First-principles data

Calculations on the reaction CH3NCO* → CH3N* + CO* on Ru(10-11) with RPBE//rev-vdW-DF2 yield an activation barrier from the adsorbed reactant of 0.37 eV and an energy of the transition state relative to the gas-phase reactant of -0.68 eV.